Computed values

VASP (PBEsol) run on Cu₂O with 10^20.7 lithium dopant atoms per cubic centimetre, synthesized at 1020 °C with the anion share set to 0.1 finished: EA − EV = 0.145 eV, log₁₀ solid solubility (cm⁻³) = 21.35
VASP (PBEsol) run on CuGaSe₂:As (N_As = 10^16.5 cm⁻³, T_growth = 350 °C, anion share = 1, Cu share = 0.5) finished: EA − EV = 0.0408 eV, log₁₀ of the concentration of compensating charges in cm⁻³ = 18.53